{"compound": "germanium disulfide", "system": "free-standing 2D crystal, uniaxial strain εyy = -1.5%, y in-plane and ⊥ shortest lattice vector", "method": "HSE06@PBE", "ionization energy [eV]": 6.2}
{"compound": "Pd1 S1 Se1", "space_group": "Pca21", "system": "biaxially strained by +1.5% in the (010) plane", "method": "rev-vdW-DF2", "maximum first-shell S–neighbour separation r_max [Å]": 2.386, "lattice strain perpendicular to the (010) planes [%]": -3.929}
{"compound": "Ge1 In1 Mg1", "space_group": "F-43m", "method": "PBEsol", "crystal density [g cm⁻³]": 4.933, "nearest-neighbor distance averaged over all atoms [Å]": 2.850, "cell length a [Å]": 6.582, "Mg-site bond length averaged over the 4 nearest neighbours [Å]": 2.850}
{"compound": "Ge2 Lu1", "space_group": "Cmmm", "system": "biaxially strained by +1% in the (100) plane", "method": "optB86b-vdW", "average DOS within approximately ±0.2 eV of the Fermi level [states/eV per atom]": 0.399}
{"compound": "Ag1 Li1 P2 Y1", "space_group": "Pmmm", "method": "vdW-DF-cx", "remark": "without LO-TO splitting", "highest optical phonon frequency at Γ [cm-1]": 457}
{"compound": "MnZnO3", "space_group": "R32", "method": "r2SCAN", "total magnetic moment per atom [μB/atom]": 0.0}
{"compound": "ordered WS1.25Se0.75", "space_group": "P3m1", "system": "biaxially strained by -1% in the (0001) plane", "method": "MACE-MPA-0+D3(BJ) (machine-learned potential)", "E(ε) − E(0) [meV per atom]": 2.924, "average in-plane stress (tensile positive) [GPa]": -2.635}
{"compound": "ordered Sn2.5Ge0.5C2", "space_group": "R3m", "method": "rev-vdW-DF2", "remark": "doubtful", "average DOS within approximately ±0.2 eV of the Fermi level [states/eV per atom]": 0.162}